DFT results

1. alpha-quartz SiO2 in P3221, P on O's site, charge 0, spin 1/2, about C1 symmetry, nucleus: O with 2 Si at 1.61 Å, 3.13 Å from the atom with the most spin: PBEsol on HSE06 geometries isotropic ¹⁷O hyperfine constant A_iso -2.98 MHz, oxygen-17 anisotropic hyperfine constant b, defined by A∥ = a + 2b -4.13 MHz, ¹⁷O CQ -4.84 MHz, local spin population from Voronoi analysis 0.027 electrons
2. monoclinic HfO2 in P21/c, Al on Hf's site, charge 0, spin 1/2, about C1 symmetry, nucleus: O with 1 Al at 1.85 Å and 2 Hf at 2.03 to 2.13 Å, 2.65 Å from the atom with the most spin: DD-PBE0 on HSE06 geometries (remark: a lower, rearranged state exists) isotropic ¹⁷O hyperfine constant A_iso -6.91 MHz, oxygen-17 anisotropic hyperfine constant b, defined by A∥ = a + 2b -6.70 MHz, ¹⁷O CQ -1.07 MHz, local spin population from Voronoi analysis 0.037 electrons